DFT results

At the r2SCAN, of the electrons alone, at long wavelengths level, cadmium(II) thiocyanate (Cd(SCN)2) (#14) shows an index of refraction of 1.858 and an optical birefringence of 0.414.
According to r2SCAN, of the electrons alone, at long wavelengths, LiSbS2 (R-3) has an index of refraction of 2.689 and an optical birefringence of 0.373.